Simulation summary

transition-state theory on RPBE with r2SCAN+rVV10's prefactor gives a single Ni adatom on Cu(100) under 1.5% of biaxial compression (remark: not checked against measurements) a rate per path of hopping in the easiest direction (25 °C) of 3.3 s⁻¹, a rate per path of hopping in the easiest direction (100 °C) of 870 s⁻¹, a rate per path of hopping in the easiest direction (250 °C) of 500000 s⁻¹ and a rate per path of hopping in the easiest direction (400 °C) of 1.7e+07 s⁻¹.
transition-state theory on RPBE with r2SCAN+rVV10's prefactor predicts that a single W adatom on Ag(111) under 1.5% of biaxial tension (remark: not checked against measurements; only a scale, as the barrier is under 3 kT) has a rate per path of hopping in the easiest direction (25 °C) of 4.4e+11 s⁻¹, a rate per path of hopping in the easiest direction (100 °C) of 5.3e+11 s⁻¹, a rate per path of hopping in the easiest direction (250 °C) of 6.5e+11 s⁻¹ and a rate per path of hopping in the easiest direction (400 °C) of 7.2e+11 s⁻¹.